Simulation summary

1. monoclinic zirconium(IV) oxide, (C_{O} + La_{Zr}) complex, charge 0, spin 1/2, on the O site with 4 Zr at a mean 2.21 Å, about C1 symmetry, nucleus: Zr with 6 O at 2.02 to 2.39 Å and 1 C at 2.15 Å, 2.15 Å from the atom with the most spin: HSE (remark: the isotropic part lacks core polarization) axial ⁹¹Zr hyperfine coupling b (A∥ = a + 2b) -1.34 MHz
2. HfZrO4 (hafnium zirconate) (Pc), (W_{Hf} + V_{O}) complex, polar orthorhombic phase, Hf and Zr in alternate (001) planes, charge 0, spin 1, on the O site with 2 Hf and 2 Zr at a mean 2.19 Å, about C1 symmetry, nucleus: Zr with 7 O at 2.04 to 2.29 Å, 3.46 Å from the atom with the most spin: PBEsol on HSE06 geometries (remark: hardly checked against measurements for such a metal; the isotropic part lacks core polarization) axial ⁹¹Zr hyperfine coupling b (A∥ = a + 2b) -0.29 MHz